According to r2SCAN, orthorhombic Hg2ZnCdSTe3 (space group Amm2, orthorhombic) has an alloy formation enthalpy from the Amm2 parent compounds CdHg3STe3 and CdZn3STe3 of 3.068 meV atom⁻¹.